monoclinic LiO8 (C2/m), +1% equibiaxial strain in (001)
functional: rev-vdW-DF2
volume: 10.5 Å³ per atom

NbVN2 (P-6m2)
functional: HSEsol
theoretical band gap: 0.00 eV

NbSe4Sn, two-dimensional crystal
functional: RPBE
work function: 5.39 eV

hexagonal cobalt monoselenide (CoSe) (P63/mmc)
functional: DFT (r2SCAN)
density of states within about 0.2 eV of the Fermi level: 0.806 states/eV per atom